Compound  Symmetry  Theory  ΔHf [eV/atom]
VSi2O6  C2/c  r2SCAN+U  -2.8
SrAg8Ga4  I4/mmm  r2SCAN+rVV10  -0.1
Ag8In8OTe15  C2  HSEsol  -0.4
Ti-Al compound Ti2Al  I4/mcm  r²SCAN  -0.2
Al7ZrTa16O48 (aluminum zirconium tantalum oxide)  Fmmm  r²SCAN  -3.1
Mg2CdTeSe2  Cmc21  HSE  -1.1
Li-Cu compound LiCu2  Fd-3m  r2SCAN+rVV10  0.0
AgCr3O8 (silver chromium oxide)  C2/m  r2SCAN+rVV10  -1.8
Lu5Pb3  P63/mcm  r²SCAN  -0.6
GdCo3B2 (gadolinium cobalt boride)  P6/mmm  r²SCAN  -0.4
suolunite (Ca2Si2O5(OH)2·H2O)  Fdd2  r²SCAN  -2.4
ordered Lu2Hf0.125Zr1.875O7  Cm  r²SCAN  -3.7